Computed values

compound  space group  system  theory  result
CaGa2  P63/mmc  -  PBEsol with the coupling to phonons  Sommerfeld coefficient γ 0.98 mJ/(mol K²)
KNaBe$_{2}$Sb$_{2}$  P$\bar{6}$m2, hexagonal  -  r²SCAN  net magnetic moment 0.00 μB/atom
TiCu$_{2}$P$_{2}$  P$\bar{3}$m1, trigonal  -  r²SCAN  net magnetic moment 0.00 μB/atom
InGa$_{3}$TeSe$_{3}$  R3m, rhombohedral  -  r2SCAN+rVV10  density 5.25 g/cm³; energy above competing phases 24 meV/atom; cohesive energy 3.39 eV/atom
LiMoO$_{3}$  R3c, rhombohedral  wavelength: 633, thickness: 10  GGA-PBEsol  contrast of the reflectance between polarisations at 633 nm 45 points; redness a* less yellowness b* 50
CaYAl2Si2  P-6m2  -  r²SCAN  logarithmic mean energy of the phonons that couple in r2SCAN 15.7 meV; London penetration depth without defects in r2SCAN 63 nm; coherence length without defects in r2SCAN 314 nm; spread of the superconducting gap over the Fermi surface in r2SCAN 46 %; product of λ and the phonons' mean square energy in r2SCAN 240 meV²
AgS2  Pa-3  -  r²SCAN  least plasma energy over polarisations 4.48 eV; share of sunlight that a flat surface absorbs 50 %; transmittance of daylight through a film 200 nm thick 15 %
RuPtIn2Sn2  R-3m  -  PBEsol with the coupling to phonons  Sommerfeld coefficient γ 14.40 mJ/(mol K²)